Calculated properties

| Compound | Space group | System | Method | Remark | Result | measured |
|---|---|---|---|---|---|---|
| NaHS | No. 87 | - | DFT-LDA | - | volume 15.6 Å³ per atom | - |
| Nb | Fddd | +1.5% biaxial strain in the (010) plane | DFT (PBEsol) | doubtful | energy relative to the unstrained cell 4.343 meV/atom | - |
| rutile SnO2 | P42/mnm | +3.6% biaxial strain in the (110) plane | SCAN | - | computed smallest direct gap 0.947 eV | SnO2 (P42/mnm): band gap = 3.6 eV (n-type) |
| L12 CrNi3 | Pm-3m | -2% uniaxial strain along [001] | r2SCAN meta-GGA | - | computed band gap 0.00 eV | - |
| Y2PtZn | No. 38 | - | r2SCAN meta-GGA | - | electron-phonon coupling constant λ 0.467; electrons' mean free path at 300 K 4.822 nm | - |
| In2GaTe3 | No. 164 | +1% equibiaxial strain in (0001) | r2SCAN meta-GGA | - | computed band gap 0.00 eV | - |
| HfTiNi6 | Cmmm | - | DFT (PBEsol) | without LO-TO splitting | highest zone-center phonon frequency 259 cm⁻¹ | - |
| Li2BeSnS4 | No. 82 | - | DFT (PBEsol) | without LO-TO splitting | highest zone-center phonon frequency 530 cm⁻¹ | - |
| In3GaP3Sb | No. 160 | - | PBE0 | - | volume 26.4 Å³ per atom | - |
| MgZnRb2F6 | Fm-3m | - | DFT (PBEsol) | - | mean electron effective mass 0.49 electron masses | - |
| Ga5PAs3Sb | No. 44 | same cell size and shape as Al5PAs3Sb | HSE06 hybrid DFT | - | computed smallest direct gap 1.097 eV | - |
| AuSbO4 | No. 82 | - | HSE06 hybrid DFT | doubtful | hole mass (harmonic mean over directions) 2.392 m_e | - |
| ordered Mg0.75Cd0.25S | No. 215 | - | DFT-LDA | - | formation energy -1.31 eV per atom | - |
| TaAu | No. 129 | - | PET-OMat-S (machine-learned potential) | without LO-TO splitting | highest zone-center phonon frequency 141 cm⁻¹ | - |
| CeCuGe | No. 194 | +0.8% equibiaxial strain in (0001) | DFT (PBEsol) | - | lowest optical phonon at the zone centre (negative if imaginary) 56.99 cm⁻¹ | - |
| Sn2PtS6 | No. 164 | same cell size and shape as Sn2PtSe6 | HISS | - | computed smallest direct gap 2.273 eV | - |